First-principles data

| Formula | Symmetry | Method | Result |
|---|---|---|---|
| monoclinic RuCrSb6 | C2/m, monoclinic | r²SCAN+rVV10 | resistivity–mean free path product along the worst axis 59.4 ×10⁻¹⁶ Ω m²; degree of transport spin polarisation -2 % |
| Ag2Ga4Al3 | C2/m | DFT (r2SCAN) | resistivity–mean free path product along the worst axis 16.9 ×10⁻¹⁶ Ω m² |
| orthorhombic ZnPt2Rh | Cmmm, orthorhombic | DFT (r2SCAN) | resistivity–mean free path product along the worst axis 8.25 ×10⁻¹⁶ Ω m² |
| rhombohedral Zn12RuMg6 | R-3, rhombohedral | DFT (r2SCAN) | resistivity–mean free path product along the worst axis 21.2 ×10⁻¹⁶ Ω m² |
| monoclinic Co3ZrAs2 | C2/m, monoclinic | DFT (r2SCAN) | resistivity–mean free path product along the worst axis 63.9 ×10⁻¹⁶ Ω m²; degree of transport spin polarisation -8 % |
| InSbTe3 | P21/m | r²SCAN+rVV10 | resistivity–mean free path product along the worst axis 427 ×10⁻¹⁶ Ω m² |
| orthorhombic GaMg2YGe2 | Pmc21, orthorhombic | DFT (r2SCAN) | resistivity–mean free path product along the worst axis 28.7 ×10⁻¹⁶ Ω m² |
| Zr2GaSn | P21/m | DFT (r2SCAN) | resistivity–mean free path product along the worst axis 39.7 ×10⁻¹⁶ Ω m² |
| FeAl | Imma | DFT (r2SCAN) | resistivity–mean free path product along the worst axis 22.3 ×10⁻¹⁶ Ω m² |
| tetragonal Ga3IrCa | I4mm, tetragonal | DFT (r2SCAN) | resistivity–mean free path product along the worst axis 13.6 ×10⁻¹⁶ Ω m² |
| orthorhombic InTi2Sc | Cmcm, orthorhombic | DFT (r2SCAN) | resistivity–mean free path product along the worst axis 42.8 ×10⁻¹⁶ Ω m²; degree of transport spin polarisation 9 % |
| tetragonal InNi2Pr2 | P4/mbm, tetragonal | DFT (r2SCAN) | resistivity–mean free path product along the worst axis 19.6 ×10⁻¹⁶ Ω m² |
| TiNiCu | Pnma | DFT (r2SCAN) | resistivity–mean free path product along the worst axis 23.6 ×10⁻¹⁶ Ω m² |
| SrAg2Ga6 | Immm | DFT (r2SCAN) | resistivity–mean free path product along the worst axis 21.8 ×10⁻¹⁶ Ω m² |
| hexagonal Sn2Ni3La | P-62m, hexagonal | DFT (r2SCAN) | resistivity–mean free path product along the worst axis 46.1 ×10⁻¹⁶ Ω m² |
| tetragonal CoFe3 | I4/mmm, tetragonal | DFT (r2SCAN) | resistivity–mean free path product along the worst axis 11.5 ×10⁻¹⁶ Ω m²; degree of transport spin polarisation 59 % |
| tetragonal CuIr2Rh3 | P4/mmm, tetragonal | DFT (r2SCAN) | resistivity–mean free path product along the worst axis 7.08 ×10⁻¹⁶ Ω m² |
| Mo2Co | I4/mcm | DFT (r2SCAN) | resistivity–mean free path product along the worst axis 12.7 ×10⁻¹⁶ Ω m² |
| orthorhombic Ru3VTa2 | Pmma, orthorhombic | DFT (r2SCAN) | resistivity–mean free path product along the worst axis 36.1 ×10⁻¹⁶ Ω m²; degree of transport spin polarisation 1 % |
| hexagonal In2NiLa6 | P-62m, hexagonal | DFT (r2SCAN) | resistivity–mean free path product along the worst axis 68.1 ×10⁻¹⁶ Ω m²; degree of transport spin polarisation 9 % |
| Pd3BiP | Pnma | DFT (r2SCAN) | resistivity–mean free path product along the worst axis 20.9 ×10⁻¹⁶ Ω m² |
| Cu4Au4Ge | I4/mmm | DFT (r2SCAN) | resistivity–mean free path product along the worst axis 12.9 ×10⁻¹⁶ Ω m² |
| orthorhombic BiSnNb | Fddd, orthorhombic | DFT (r2SCAN) | resistivity–mean free path product along the worst axis 33.3 ×10⁻¹⁶ Ω m² |
| orthorhombic Al2NiY | Pnma, orthorhombic | DFT (r2SCAN) | resistivity–mean free path product along the worst axis 43.7 ×10⁻¹⁶ Ω m² |